First-principles data

crystal & system & theory & remark & E$_{th}$ (thermochemical, 0 K) [eV] \\
\hline
PCl$_{2}$⁺ + SH + 2e⁻ channel in electron ionization of gas-phase PCl$_{2}$(SH) & - & ωB97M-V//ωB97X-D3(BJ) & not checked against measurements & 11.16 \\
gas-phase dissociative electron attachment e⁻ + InMe2(NSi2H6) → InMe2⁻ + NSi2H6 & - & B2GP-PLYP-D3(BJ)//ωB97X-D3(BJ) & not checked against measurements & 2.58 \\
gas-phase dissociative electron attachment e⁻ + InCl2(NMe2) → InCl(NMe2)⁻ + Cl & - & ωB97M-V//ωB97X-D3(BJ) & not checked against measurements & 1.21 \\
gas-phase electron-impact dissociative ionization Mg(SH) + e⁻ → SH⁺ + Mg + 2e⁻ & - & ωB97M-V//ωB97X-D3(BJ) & not checked against measurements & 12.21 \\
gas-phase dissociative ionization e⁻ + AsH(vinyl) → As(vinyl) + H⁺ + 2 e⁻ & - & r2SCAN-D4//ωB97X-D3(BJ) & not checked against measurements & 16.51 \\
the gas-phase dissociative electron attachment e⁻ + RhMeCl → RhCl⁻ + CH3 & - & r2SCAN-D4//ωB97X-D3(BJ) & not checked against measurements & 0.57 \\
GeH$_{2}$(SiH$_{3}$)⁺ formation from gas-phase GeH$_{3}$(SiH$_{3}$) (e⁻ + GeH$_{3}$(SiH$_{3}$) → GeH$_{2}$(SiH$_{3}$)⁺ + H + 2e⁻) & - & B2GP-PLYP-D3(BJ)//ωB97X-D3(BJ) & not checked against measurements & 10.82 \\
Ti(NH$_{2}$)$_{3}$⁻ + NH$_{2}$ channel of dissociative attachment to Ti(NH$_{2}$)$_{4}$ in the gas phase & - & r2SCAN-D4//ωB97X-D3(BJ) & not checked against measurements; a ground state's spin is unsure & 3.80 \\
ion-pair process e⁻ + Co(SiCl$_{3}$)(CO) → [Co(SiCl$_{3}$)]⁻ + [CO]⁺ + e⁻ (gas phase) & - & r2SCAN-D4//ωB97X-D3(BJ) & not checked against measurements; a ground state's spin is unsure & 13.88 \\
gas-phase ion-pair formation e⁻ + GeCl2(py) → GeCl(py)⁺ + Cl⁻ + e⁻ & py: pyridine & ωB97M-V//ωB97X-D3(BJ) & not checked against measurements & 6.27 \\
the gas-phase ion-pair formation e⁻ + CH2(SiMe3)2 → (CH3)3SiCHSi(CH3)3⁺ (rearranged) + H⁻ + e⁻ & parent molecule: bis(trimethylsilyl)methane & r2SCAN-D4//ωB97X-D3(BJ) & not checked against measurements & 9.44 \\
gas-phase electron-impact dissociative ionization RhF(CO)$_{3}$ + e⁻ → CO⁺ + RhF(CO)$_{2}$ + 2e⁻ & - & r2SCAN-D4//ωB97X-D3(BJ) & not checked against measurements & 15.17 \\
the gas-phase dissociative ionization e⁻ + GeMe2Cl2 → GeMeCl2⁺ + CH3 + 2 e⁻ & - & B2GP-PLYP-D3(BJ)//ωB97X-D3(BJ) & not checked against measurements & 10.98 \\
PH3⁺ + Mo(CO)5 + 2e⁻ fragmentation channel of gas-phase Mo(CO)5(PH3) under electron impact & - & r2SCAN-D4//ωB97X-D3(BJ) & not checked against measurements & 11.06 \\
gas-phase dissociative electron attachment e⁻ + Se(OH)(OEt) → Se(OH) + OEt⁻ & - & CCSD(T)//ωB97X-D3(BJ) & not checked against measurements & 0.86 \\
gas-phase dissociative ionization e⁻ + CuMe → Cu⁺ + CH3 + 2 e⁻ & - & B2GP-PLYP-D3(BJ)//ωB97X-D3(BJ) & not checked against measurements & 10.21 \\
gas-phase dissociative ionization e⁻ + BuPO3H2 → CH3CH2CH2CH2P(O)OH⁺ + OH + 2 e⁻ & parent molecule: butylphosphonic acid & CCSD(T)//ωB97X-D3(BJ) & not checked against measurements & 12.27 \\
dissociative electron attachment to gas-phase LaO yielding O⁻ and La & - & PBE0-D3(BJ)//ωB97X-D3(BJ) & not checked against measurements; includes a large, rough spin-orbit shift; an atom's spin-orbit lowering may be too small & 6.31 \\
the gas-phase dissociative ionization e⁻ + GeH2(NCMe) → GeH2⁺ (as loosely held pieces) + MeCN + 2 e⁻ & NCMe: acetonitrile & CCSD(T)//ωB97X-D3(BJ) & not checked against measurements & 9.52 \\
electron-induced dipolar dissociation of gaseous OsO$_{3}$F into F⁻ and OsO$_{3}$⁺ & - & ωB97M-V//ωB97X-D3(BJ) & not checked against measurements & 10.61 \\
the gas-phase dissociative electron attachment e⁻ + IrH(CO) → Ir(CO) + H⁻ & - & CCSD(T)//ωB97X-D3(BJ) & not checked against measurements; includes a large, rough spin-orbit shift & 2.09 \\
gas-phase ion-pair formation e⁻ + InMe2(nBu) → InMe(nBu)⁺ + CH3⁻ + e⁻ & - & ωB97M-V//ωB97X-D3(BJ) & not checked against measurements & 8.22 \\
electron-induced dipolar dissociation of gaseous SiHClI$_{2}$ into I⁻ and SiHClI⁺ & - & PBE0-D3(BJ)//ωB97X-D3(BJ) & not checked against measurements & 7.70 \\
electron-induced dipolar dissociation of gaseous MgF(NH$_{2}$) into F⁻ and Mg(NH$_{2}$)⁺ & - & B2GP-PLYP-D3(BJ)//ωB97X-D3(BJ) & not checked against measurements & 9.80 \\
the gas-phase dissociative ionization e⁻ + BBr3(NCMe) → BBr2(NCMe) + Br⁺ + 2 e⁻ & NCMe: acetonitrile & ωB97M-V//ωB97X-D3(BJ) & not checked against measurements & 14.60 \\
RuO$_{2}$⁺ formation from gas-phase RuO$_{3}$ (e⁻ + RuO$_{3}$ → RuO$_{2}$⁺ + O + 2e⁻) & - & CCSD(T)//ωB97X-D3(BJ) & not checked against measurements; some of this molecule's thresholds have a large triples correction & 14.41 \\
the gas-phase dissociative ionization e⁻ + C6F6 → C6F5⁺ + F + 2 e⁻ & parent molecule: hexafluorobenzene & PBE0-D3(BJ)//ωB97X-D3(BJ) & a ground state's spin is unsure & 14.67 \\
CHFCl + I⁺ + 2e⁻ channel in the electron ionization of gas-phase CHFClI & - & r2SCAN-D4//ωB97X-D3(BJ) & - & 12.32 \\
SiF$_{2}$⁺ formation from gas-phase SiF$_{3}$ (e⁻ + SiF$_{3}$ → SiF$_{2}$⁺ + F + 2e⁻) & - & B2GP-PLYP-D3(BJ)//ωB97X-D3(BJ) & not checked against measurements & 15.15 \\
the gas-phase ion-pair formation e⁻ + AlF2Br → AlF2⁺ + Br⁻ + e⁻ & - & B2GP-PLYP-D3(BJ)//ωB97X-D3(BJ) & not checked against measurements & 9.66 \\
dissociative electron attachment to gas-phase GeCl$_{2}$(CO) yielding GeCl(CO)⁻ + Cl & - & CCSD(T)//ωB97X-D3(BJ) & not checked against measurements & 2.18 \\
gas-phase dissociative electron attachment e⁻ + Zr(MeCp)2Me → Zr(MeCp)2⁻ + CH3 & - & ωB97M-V//ωB97X-D3(BJ) & not checked against measurements & 2.77 \\